First-principles data

- Si(100)-(2×1), with one H on each dimer atom, reaction Si-H* + PCl3 → Si-PCl2* + HCl (ligand exchange on a hydrogen-ended surface), 1.18 nm² cell: transition-state theory on HSE06-D3(BJ)//r²SCAN+rVV10 with a CCSD(T) cluster correction (remark: not checked against measurements; a lower path may exist) log10(k/s⁻¹) from the adsorbed state at 300 °C -7.0, log10(k/s⁻¹) from the adsorbed state at 400 °C -4.0
- amorphous Si3N4 with 4.3 NH2 and 4.3 NH per nm², etch step (*N)2(*NH)Si(NH2) + HF(g) + NH3(g) → (*N)(*NH)SiF(NH2) + *NH + NH3(g) (HF breaking the Si-N back bond (to *N), with NH3 as the proton's relay), at the Si that starts bonded to N at 1.71, N at 1.71, N at 1.81 and N at 1.85 Å, whose 1.81 Å bond breaks, 1.16 nm² cell: transition-state theory on HSE06-D3(BJ)//r²SCAN+rVV10 (remark: r2SCAN+rVV10 missed its lab check on barriers; a lower path may exist; a proton is already shared or passed in the adsorbed state; its edge-sharing tetrahedra may be unusually reactive; one patch of a glass that a learned potential made; one site of one small amorphous model; the surface is metastable, as it has a lower form) log10(k/s⁻¹) for barrier crossing from the adsorbed state at 25 °C -23.3, log10(k/s⁻¹) for barrier crossing from the adsorbed state at 250 °C -7.4, log10(k/s⁻¹) for barrier crossing from the adsorbed state at 600 °C 1.1
- otherwise hydrogen-covered (11-20) face of 4H-SiC, reaction SiH2Cl* + H* → SiH2* + HCl(g) (elimination from an adsorbed fragment; the group's Cl leaves with the other site's H) at two bonded surface atoms (Si-SiH2Cl and C-H), periodic cell with a 1.07 nm² cross section: transition-state theory on r²SCAN+rVV10 (remark: not checked against measurements; the reference surface relaxed to a lower form) common logarithm of the barrier-crossing rate coefficient in s⁻¹ at 1100 °C 0.4, common logarithm of the barrier-crossing rate coefficient in s⁻¹ at 1350 °C 2.4, common logarithm of the barrier-crossing rate coefficient in s⁻¹ at 1600 °C 3.9
- hydroxylated monoclinic ZrO2(-111), with 2.3 terminal OH, 2.3 bridging OH and 2.3 H2O per nm², reaction O-H* + InMe3 → O-InMe2* + CH4 (first ligand exchange), 1.33 nm² cell: transition-state theory on HSE06-D3(BJ)//r²SCAN+rVV10 (remark: r2SCAN+rVV10 missed its lab check on barriers; other bonds change too) log10(k/s⁻¹) from the adsorbed state at 100 °C 5.0, log10(k/s⁻¹) from the adsorbed state at 200 °C 6.7, log10(k/s⁻¹) from the adsorbed state at 300 °C 7.8, log10(k/s⁻¹) from the adsorbed state at 400 °C 8.6